Simulation summary

| Formula | Symmetry | Case | Theory | Remark | Result |
|---|---|---|---|---|---|
| monoclinic GeSiO$_{4}$ | P2$_{1}$, monoclinic | uniaxial ε_[100] = +3%, ε$_{⊥}$ = 0 | SevenNet-l3i5 (machine-learned potential) | - | energy relative to the unstrained structure 2.256 meV atom⁻¹; uniaxial stress (tension positive) 1.536 GPa |
| LaFe3Si2 | P6/mmm | +2.4% biaxial strain in the (0001) plane, other dimensions held | GGA-PBE | doubtful | energy relative to the unstrained structure 13.79 meV atom⁻¹ |